Simulation summary

formula; symmetry; theory; result
Sr₃SbBO₃; P6₃/mmc, no. 194; Boltzmann equation in the hybrid HSE06; "κ_C/(κ_P + κ_C) at 300 K (phonon BTE, HSE06) 5.87 %; lattice thermal conductivity anisotropy ratio κ_max/κ_min at 300 K (BTE, HSE06) 1.02; smallest principal value of the lattice thermal conductivity tensor at 300 K (HSE06) 2.53 W/mK; HSE06-BTE average phonon linewidth normalized by frequency at 300 K 2.52 %; HSE06-BTE ⟨κ_l⟩ at 300 K 2.56 W/mK"
Mg₂InTaO₆; R3, no. 146; Boltzmann equation in the hybrid HSE06; "κ_C/(κ_P + κ_C) at 300 K (phonon BTE, HSE06) 4.10 %; lattice thermal conductivity anisotropy ratio κ_max/κ_min at 300 K (BTE, HSE06) 1.07; min. principal κ_L (300 K, BTE, HSE06) 7.81 W/mK; HSE06-BTE average phonon linewidth normalized by frequency at 300 K 1.76 %; HSE06 lattice thermal conductivity κ_lat at 300 K, averaged over x, y and z 7.99 W/mK"
CoMnV₄O₁₂; C2, no. 5; Boltzmann equation in the hybrid HSE06; "κ_C/(κ_P + κ_C) at 300 K (phonon BTE, HSE06) 19.70 %; mean phonon Γ/ω (HSE06, 300 K) 3.6 %"
Ba3Ca2Si2N6; C2/c; Boltzmann equation in the hybrid HSE06; "κ_C/(κ_P + κ_C) at 300 K (phonon BTE, HSE06) 11.90 %; lattice thermal conductivity anisotropy ratio κ_max/κ_min at 300 K (BTE, HSE06) 1.20; min. principal κ_L (300 K, BTE, HSE06) 2.30 W/mK; HSE06-BTE average phonon linewidth normalized by frequency at 300 K 1.76 %; HSE06 lattice thermal conductivity κ_lat at 300 K, averaged over x, y and z 2.51 W/mK"